Simulation summary

ZrNb2N3 (I4/mmm, no. 139); optB88-vdW; mean density of states in a window of roughly ±0.2 eV centred on EF 0.414 states/eV per atom
GeSi2N4 (Pm); PBEsol; average volume per atom 11.1 A^3/atom